HSE06 predicts that the S interstitial defect inside an unsupported 2H-MoS2 monolayer with 2% in-plane biaxial tensile strain has a most stable charge state for EF at midgap of 0.00 e, a stable charge state, max. of 1 e and a minimum stable defect charge q_min of 0.00 e.
HSE06 predicts that Ta on Mo's site in free-standing monolayer 2H-MoTe2 has a most stable charge state for EF at midgap of -1 e, a stable charge state, max. of 0.00 e and a minimum stable defect charge q_min of -1 e.
HSE06 predicts that Br_Se in free-standing monolayer 2H-WSe2 has a most stable charge state for EF at midgap of 1 e, a stable charge state, max. of 1 e and a minimum stable defect charge q_min of 0.00 e.
r2SCAN+rVV10 predicts that WS2 (2H, freestanding monolayer, 2% biaxial compression) with Nb in place of one W atom has a most stable charge state for EF at midgap of -1 e.
dielectric-dependent range-separated hybrid r2SCAN gives Ta substitutional at the Hf site of freestanding single-layer 1T-HfS2 (remark: a charge is only barely stable) a most stable charge state for EF at midgap of 1 e, a stable charge state, max. of 1 e and a minimum stable defect charge q_min of -2 e.
rev-vdW-DF2 gives Mo on Se's site in free-standing monolayer 2H-MoSe2 a most stable charge state for EF at midgap of 0.00 e.
HSE06 predicts that ruthenium adatom on free-standing monolayer hexagonal BN has a most stable charge state for EF at midgap of 0.00 e, a stable charge state, max. of 1 e and a minimum stable defect charge q_min of -1 e.
dielectric-dependent range-separated hybrid r2SCAN gives an adatom of Cl on free-standing monolayer InSe a most stable charge state for EF at midgap of 1 e, a stable charge state, max. of 1 e and a minimum stable defect charge q_min of -1 e.
r2SCAN+rVV10 predicts that Ga on S's site in free-standing monolayer GaS has a most stable charge state for EF at midgap of 0.00 e.
rev-vdW-DF2 predicts that C on S's site in free-standing monolayer 1T-SnS2 (remark: a further charge may be stable) has a most stable charge state for EF at midgap of 1 e.
HSE06 predicts that a vacancy of Se beside a vacancy of Se across the layer in free-standing monolayer SnSe (puckered) has a most stable charge state for EF at midgap of 0.00 e, a stable charge state, max. of 2 e and a minimum stable defect charge q_min of -2 e.
HSE06 predicts that La substitutional at the Pt site of freestanding single-layer 1T-PtSe2 has a most stable charge state for EF at midgap of -1 e, a stable charge state, max. of 1 e and a minimum stable defect charge q_min of -1 e.